Calculated properties

Task: estimate the r2SCAN result for orthorhombic SrCa2WN4 (#61).
Answer: hole Frohlich coupling 6.79

Task: estimate the r2SCAN+rVV10 and r2SCAN result for C10H14CdN4O4 (P-1).
Answer: hole Frohlich coupling 10.4